| Compound | Space group | Case | Method | Remark | Result |
|---|---|---|---|---|---|
| wurtzite GaN | P6_3mc, #186 | interstitial O atom (O_i), charge -2, atom: O with 3 Ga at 1.89 Å and 3 N at 2.36 to 2.37 Å, part of the defect | r2SCAN | - | QTAIM atomic charge of O in the ground state -1.36 e |
| bixbyite In2O3 | - | Cu replacing In (Cu_In), 6-fold O-coordinated In site, mean distance 2.18 Å, total magnetic moment 2 μB for q = 0 and 1 μB for q = -1, metastable configuration for q = -1 | r2SCAN | one charge would lose its carrier to a band; such values missed their lab check | ΔE_rel at q = 0, initial geometry q = -1 0.81 eV; SHR in charge state 0, from the geometry of charge state -1 21; effective phonon energy ħΩ in charge state 0, along the 0/-1 configuration coordinate 33 meV; effective phonon energy ħΩ in charge state -1, along the 0/-1 configuration coordinate 28 meV |
| gas-phase DEA reaction CaBr2 + e⁻ → CaBr + Br⁻ | - | - | r2SCAN-D4//ωB97X-D3(BJ) | not checked against measurements | thermodynamic threshold (T = 0 K) 1.10 eV |
| rock salt GaN with Sc on 50% of the cation sites | - | stress-free, one quasi-random Ga24Sc24N48 cell | LDA | the same calculation in r2SCAN+rVV10 missed its lab check | energy relative to the wurtzite-type (B4) structure 99.2 meV per formula unit |
| gas-phase ion-pair formation e⁻ + Pd(allyl)H → PdH⁻ + allyl⁺ + e⁻ | - | - | B2GP-PLYP-D3(BJ)//ωB97X-D3(BJ) | not checked against measurements | thermodynamic threshold (T = 0 K) 9.03 eV |
| amorphous In-Ga-Zn oxide (In:Ga:Zn = 2:1:1) | - | In atom (neighbours O at 2.11, 2.12, 2.14 and 2.16 Å; nearest metal Zn at 2.84 Å; 1.92 Å from the defect) with the most spin in its sphere at an O vacancy (charge +1; the missing O was bonded to 3 In and 1 Zn; nearest metals In at 1.9 Å, Zn at 2.2 Å, In at 2.3 Å, In at 2.4 Å and Ga at 3.3 Å) | LAK on r2SCAN geometries | a learned potential made the glass; this form is never the stable one in HSE06 | l = 0 component of the spin population in the atom's PAW augmentation sphere 0.099 electrons; p-orbital spin population in the atom's PAW sphere 0.081 electrons; l = 2 spin population in the atom's PAW augmentation sphere 0.005 electrons |
| titanium silicide (TiSi) | Pnma, #62 | (101) surface plane, outer planes as cut: Ti/TiSi/Si/Si at depths of 0.0/1.0/1.4/2.2 Å, axes: 6.5 × 3.6 × 5.0 Å | r2SCAN+rVV10//rev-vdW-DF2 | not checked against measurements | WF 3.18 eV |
| InP:Si (F-43m, N_Si = 6.1×10²⁰ cm⁻³, 3.12% of P sites) | - | neutral dopants in a periodic supercell, lattice constants fixed at the undoped r2SCAN+rVV10 values, without SOC | HSE06 on r2SCAN geometries | not checked against measurements | hole Fermi energy Ev − EF of the undoped host at equal hole density in the rigid-band approximation 0.182 eV; Fermi-level density of states N(EF) for the same number of holes in rigid host bands 5.1e+21 per eV per cm³ |
| Cl atom transfer from adsorbed SiBr2Cl2 to the Si-terminated (112) surface of tetragonal MoSi2, leaving SiBr2Cl* | - | - | optB88-vdW//rev-vdW-DF2 | not checked against measurements | reaction energy E_rxn, non-interacting separate adsorbates -1.52 eV |
| fluorosilicate glass (SiOF) with 7% F (modelled as Si36F8O68) | - | one NO molecule, at one cell's bottleneck, centred 2.49 Å from the nearest atom of the undisturbed glass, closest contact N to F 2.58 Å, at the transition state | r2SCAN+rVV10 | the glass is a bond-switching model; the search can miss sites where the gas takes an electron or reacts | harmonic wavenumber ν̃ of the highest-frequency guest mode in a rigid glass matrix 1980 cm^-1; harmonic vibrational frequency of the guest's 2nd highest mode with the glass atoms frozen 200 cm^-1; harmonic wavenumber ν̃ of the 3rd highest guest mode in a rigid glass matrix 170 cm^-1; 4th highest harmonic frequency of the guest (host atoms fixed) 140 cm^-1; 5th highest harmonic frequency of the guest (host atoms fixed) 120 cm^-1 |
| NiAl | Pm-3m | S trapped at a vacancy of Al, S next to 8 Ni and 6 Al | r2SCAN | rough, from a coarse k-mesh | relaxation volume ΔV_rel 1.0 Å3 |
| scandium silicide (ScSi) | Cmcm, #63 | (111) surface plane, outer planes as cut: Si/Si/Sc/Sc at depths of 0.0/1.7/1.9/2.5 Å, axes: 4.0 × 9.9 × 3.7 Å | optB88-vdW//rev-vdW-DF2 | not checked against measurements | γ_surf (at mid-range chemical potentials) 2.24 J/m^2 |
| isolated Al atom dissolved in a-SiO2 (OH:Si = 1:6) | - | charge q = +1, average of all cells | r2SCAN+rVV10 on r2SCAN geometries | not checked against measurements; the glass is a bond-switching model; a lower path may be missing | migration barrier over 10 Å from the lowest-energy site 4.00 eV |
| Si-Si scission by HF(aq) (Si model cluster: SiH(SiH3)(OH)-SiH3) | - | 1 M etchant, 3 more waters treated explicitly, associative channel, distinct from the lowest-lying path found | r2SCAN-D4/SMD//B3LYP-D4 | this method missed its lab check | Gibbs free energy barrier at 25 °C (largest rise from the reactants or any preceding minimum) 86.5 kJ mol⁻¹ |
| vanadium silicide (VSi2) | P6_222, #180 | Si-rich by 0.2 at.% | PBEsol + transition-state theory with r2SCAN vibrations | the same calculation in r2SCAN missed its lab check on diffusion in compounds; leaves out a mechanism that could be faster; a lower path may exist | local Arrhenius slope −kB ∂ln D/∂(1/T) at 300 °C for net-transport, non-tracer D of whole formula units within the basal plane 4.55 eV; log10 of the mass-transport (not tracer) diffusion coefficient of whole formula units in cm²/s at 100 °C in the basal plane -64.8; log10 of the mass-transport (not tracer) diffusion coefficient of whole formula units in cm²/s at 300 °C in the basal plane -43.2; log10 of the mass-transport (not tracer) diffusion coefficient of whole formula units in cm²/s at 400 °C in the basal plane -37.2 |
| InGaZnO4 | P2/m | N on O's site, with its cations ordered, on the O site with 2 Ga + 2 Zn neighbours at a mean 1.99 Å, net spin 2 μB at charge +1 and 1 μB at charge 0, in a metastable form at charge 0 | HISS | one charge is never the lowest (negative U); such values missed their lab check | spectral width of the emission at T = 0 K (e⁻ capture, initial q = +1) 0.52 eV |